DFT results

| Compound | Space group | System | Theory | Remark | Result |
|---|---|---|---|---|---|
| Sr2PtTe | Fm-3m | - | HSE06 | - | calculated band gap 1.15 eV |
| Fe2Nb5VSe20 | Pm | - | r2SCAN+rVV10 | the magnetic order is undecided | largest atomic moment 3.33 μB; magnetisation 0.00 T; size of the spin polarisation at Fermi level 0.00 %; lead of parallel spins over the best other order -104 meV per magnetic atom |
| TlAgTe | Pnma | neutral Ag vacancy | r2SCAN+rVV10 | - | change of the net moment by a vacancy 0.00 μB |
| AlSe | P63/mmc | - | r2SCAN+rVV10 | - | elongation of the equilibrium shape 1; flatness of the equilibrium shape 5.52; share of the equilibrium shape on its main form of face 75 %; mean surface energy of the equilibrium shape 0.28 J/m²; formation energy of a 5 nm particle -0.731 eV per atom; sphericity of the equilibrium shape 0.59 |
| Ra2Mg16Ga | R3m | compare: mixture | RPBE against the same mixture | - | energy in RPBE above the mixture of its competing phases 18 meV per atom |
| CuPtAsS2 | Cmc21 | (150) surface | r2SCAN | - | work function 5.34 eV |
| Zr5Sn3C | P63/mcm | (11-22) surface | PBEsol | - | work function 3.76 eV |
| Hf11N12 | P-1 | - | r2SCAN | - | elongation of the equilibrium shape 1.03; flatness of the equilibrium shape 1.11; share of the equilibrium shape on its main form of face 36 %; mean surface energy of the equilibrium shape 1.615 J/m²; formation energy of a 5 nm particle -1.735 eV per atom; sphericity of the equilibrium shape 0.82 |
| C6H18B10O2 | P-1 | - | r2SCAN+rVV10 | - | bulk modulus 11 GPa |
| Hf5Sn3B | P63/mcm | (10-10) surface | r2SCAN | on (10−10), O next to Hf, H to Hf and Sn | barrier to splitting adsorbed H2O in r2SCAN 0.44 eV; transition-state energy for splitting H2O in r2SCAN -0.516 eV |
| Y4RhAl | F-43m | - | r2SCAN | - | bulk modulus 66 GPa |
| CuMg7Hg8O16 | C2/m | - | r2SCANh | the magnetic order is undecided | net moment 0.03 μB/atom |